Simulation summary

r²SCAN+rVV10 gives Ca2ZnN in Cmcm a highest plasma frequency ωp in any direction of 4.00 eV and a plasma frequency anisotropy ωp,max/ωp,mid of 1.2. r²SCAN+rVV10 gives orthorhombic K₅Pd₂As₂ in Cmcm a highest plasma frequency ωp in any direction of 2.49 eV and a plasma frequency anisotropy ωp,max/ωp,mid of 3.2. r²SCAN+rVV10 predicts that hexagonal PrRh₂IrB₂ in P6₂22 has a highest plasma frequency ωp in any direction of 7.07 eV and a plasma frequency anisotropy ωp,max/ωp,mid of 2.4.